DFT results

* Mo(110)-(2×1) with 0.5 ML of O in threefold hollow sites, C atom (bonded to 2 N, and to Mo of the surface) of intact adsorbed 1,3-dimethylimidazol-2-ylidene, coverage 0.89 per nm²: r²SCAN ΔSCF on r²SCAN+rVV10 geometries (remark: not checked against measurements) core-level C 1s binding-energy shift (relative to C bonded to 2 N in gaseous IMe, after adding the adsorbate-free surface's work function) 0.65 eV, initial-state part of the C 1s shift (relative to C bonded to 2 N in gaseous IMe, after adding the adsorbate-free surface's work function) 3.35 eV, final-state (screening) part of the C 1s shift (relative to C bonded to 2 N in gaseous IMe, after adding the adsorbate-free surface's work function) -2.70 eV
* underdense amorphous InGaZnO<sub>4</sub> of density 4.75 g/cm³, O atom (bonded to 1 Ga and 2 Zn; 3.85 Å from the defect) at an O vacancy (charge +2; the missing O was bonded to 2 In and 1 Ga; nearest metals Ga at 1.7 Å, In at 2.5 Å, In at 2.7 Å, Zn at 3.1 Å and In at 3.4 Å): r²SCAN (remark: such values missed their lab check; a learned potential made the glass) nuclear quadrupole coupling constant C_Q of ¹⁷O 4.35 MHz, asymmetry parameter η of the electric field gradient tensor 0.29